{"formula": "orthorhombic AgAuF3", "sg": "Pmmn", "xc": "r2SCAN", "distance between the nearest gold and fluorine atoms [angstrom]": 2.00, "distance between the nearest silver and fluorine atoms [angstrom]": 2.45}
{"formula": "cubic KHgTlTe", "sg": "F-43m", "xc": "r2SCAN+rVV10", "distance between the nearest mercury and thallium atoms [angstrom]": 3.49, "distance between the nearest potassium and mercury atoms [angstrom]": 3.49, "distance between the nearest potassium and tellurium atoms [angstrom]": 3.49}
{"formula": "BaSrMg6", "sg": "Amm2", "xc": "r2SCAN", "shortest Mg–Mg distance [angstrom]": 3.10, "distance between the nearest strontium and magnesium atoms [angstrom]": 3.61, "distance between the nearest barium and magnesium atoms [angstrom]": 3.64}
{"formula": "monoclinic SrCa2LaSe4", "sg": "P2/m", "xc": "r2SCAN+rVV10", "distance between the nearest calcium and selenium atoms [angstrom]": 2.96, "distance between the nearest lanthanum and selenium atoms [angstrom]": 3.04, "distance between the nearest strontium and selenium atoms [angstrom]": 3.07}
{"formula": "trigonal TbMgInCl6", "sg": "P-31c", "xc": "r2SCAN+rVV10", "distance between the nearest magnesium and chlorine atoms [angstrom]": 2.51, "distance between the nearest terbium and chlorine atoms [angstrom]": 2.65, "distance between the nearest indium and chlorine atoms [angstrom]": 3.14}
{"formula": "monoclinic Mg3Zn3Ga", "sg": "C2/m", "xc": "r2SCAN", "shortest Zn–Zn distance [angstrom]": 2.54, "distance between the nearest zinc and gallium atoms [angstrom]": 2.57, "distance between the nearest magnesium and gallium atoms [angstrom]": 2.77, "distance between the nearest magnesium and zinc atoms [angstrom]": 2.77}
{"formula": "tetragonal Cs4Hg3Cl10", "sg": "I4/mmm", "xc": "r2SCAN+rVV10", "distance between the nearest mercury and chlorine atoms [angstrom]": 2.59, "distance between the nearest cesium and chlorine atoms [angstrom]": 3.43}
{"formula": "orthorhombic Mn3Al5", "sg": "Cmmm", "xc": "r2SCAN", "distance between the nearest manganese and aluminum atoms [angstrom]": 2.61}
{"formula": "triclinic C2H10Ga2Ge4N2O12", "sg": "P-1", "xc": "r2SCAN+rVV10", "distance between the nearest nitrogen and hydrogen atoms [angstrom]": 1.02, "distance between the nearest hydrogen and carbon atoms [angstrom]": 1.09, "distance between the nearest hydrogen and oxygen atoms [angstrom]": 1.67, "distance between the nearest germanium and oxygen atoms [angstrom]": 1.73, "distance between the nearest gallium and oxygen atoms [angstrom]": 1.82}
{"formula": "trigonal HgInSeBr", "sg": "P3m1", "xc": "r2SCAN+rVV10", "distance between the nearest indium and selenium atoms [angstrom]": 2.63, "distance between the nearest mercury and indium atoms [angstrom]": 2.65, "distance between the nearest mercury and bromine atoms [angstrom]": 2.85}
{"formula": "Ag5Au2In", "sg": "Pbam", "xc": "r2SCAN", "distance between the nearest silver and gold atoms [angstrom]": 2.89, "distance between the nearest gold and indium atoms [angstrom]": 2.90, "shortest Ag–Ag distance [angstrom]": 2.91}
{"formula": "orthorhombic CuGa3", "sg": "Immm", "xc": "r2SCAN", "distance between the nearest copper and gallium atoms [angstrom]": 2.49}